DFT results

Pt12ZnGa3 [P4/mmm] was studied in r²SCAN, where its bare Drude plasma energy equals 4.50 eV, its minimum Drude plasma frequency over polarization directions equals 4.06 eV, its lowest plasmon energy equals 21.22 eV, its solar absorptance αs (opaque) equals 40 %, its daylight transmission at 10 nm thickness equals 10 % and its energy width ΔE of the hyperbolic window equals 0.00 eV.
Within r²SCAN, YMg4Ag5 [P4/mmm, no. 123] is found to have a nearest-neighbour Mg–Ag distance of 2.86 angstrom and a nearest-neighbour Y–Ag distance of 3.13 angstrom.
Within r²SCAN, YZn11Al [C2/m] is found to have an energy width ΔE of the hyperbolic window of 0.00 eV and an interband ε2 averaged over 800–2500 nm of 39.
TlH2SCl [Pmma] was studied in r2SCAN+rVV10, where its average atomic basin volume of thallium from Bader analysis equals 32.1 Å³, its average atomic basin volume of hydrogen from Bader analysis equals 6.0 Å³, its average atomic basin volume of sulfur from Bader analysis equals 31.1 Å³ and its average atomic basin volume of chlorine from Bader analysis equals 31.8 Å³.
SrYCuSe3 [Pnma, no. 62] was studied in r²SCAN, where its electron effective mass me* along the b direction equals 0.35 mₑ, its effective electron mass in the c direction equals 0.96 mₑ and its effective mass of electrons along the crystallographic a axis equals 1.0 mₑ.
PuVCl5 [P2_1/m, no. 11] was studied in HSE06, where its magnitude of the largest Pu magnetic moment within atomic spheres equals 4.69 μB and its magnitude of the largest V magnetic moment within atomic spheres equals 2.50 μB.
Within r²SCAN, Sc2IrPdAl4 [Amm2, no. 38] is found to have an intraband plasma frequency of 4.01 eV, a Fermi-surface rms average of vF of 4.39 ×10⁵ m/s, a bulk resistivity × electron mean free path of 14.5 ×10⁻¹⁶ Ω m², a smallest intraband plasma frequency of 3.36 eV, an ωp,max of 4.62 eV and a resistivity scaling figure of merit ρλ for the best axis of 11.8 ×10⁻¹⁶ Ω m².
anti-CdI2-type dititanium oxide was studied in r²SCAN, where its average atomic basin volume of titanium from Bader analysis equals 13.0 Å³ and its average atomic basin volume of oxygen from Bader analysis equals 10.3 Å³.
Ba2Sr2Ga3 [C2/m] was studied in r²SCAN, where its ε1 at 633 nm equals -4.8 and its imaginary relative permittivity (2nk) at 633 nm equals 12.
Y2MgRu2 [P4/mbm] was studied in r²SCAN, where its saturation magnetisation μ_0M_s equals 0.032 T and its electron spin polarisation at εF equals -40 %.
Within r2SCAN+rVV10, Ca3PbTe4 [Cmmm] is found to have a formation energy from the elements of -1.55 eV per atom.
Within r2SCAN+U, PbCoOsO6 [P312, no. 149] is found to have a theoretical Eg^dir of 0.38 eV and a theoretical Eg^SOC of 0.08 eV.
Sr2RhIrZn6 [R-3m, no. 166] was studied in r²SCAN, where its (ρλ)_max (worst transport axis) equals 27.6 ×10⁻¹⁶ Ω m².
SrAu2Sn2 [I4/mmm, no. 139] was studied in r²SCAN, where its formation energy from the elements equals -0.54 eV per atom.
Within r2SCAN+rVV10, C20H10ClFN2O [P-1, no. 2] is found to have a formation energy from the elements of -0.07 eV per atom.
K4(H3PO4)(HSO4)2(SO4) [P1, no. 1] was studied in r²SCAN, where its bulk modulus B0 equals 27 GPa.